Q: What does r2SCAN give for an O atom (neighbours Ga at 1.89 Å (which has 4 O), Ga at 1.92 Å (4 O), In at 2.20 Å (5 O), Zn at 2.20 Å (5 O); 2.54 Å from the defect) at an O vacancy (charge +2; the missing O was bonded to 3 In and 1 Ga; nearest metals Ga at 2.2 Å, In at 2.2 Å, In at 2.3 Å, In at 2.6 Å and Ga at 3.4 Å) in a-InGaZnO4 (remark: not checked against measurements; a learned potential made the glass; without the cell's charged background, about 0.2 eV higher per unit of positive charge; with the core hole its sign may differ)?
A: The initial-state chemical shift of the O 1s binding energy from its mean in the defect-free film is 1.29 eV and the defect-induced initial-state shift in the O 1s binding energy of the same atom is 0.76 eV.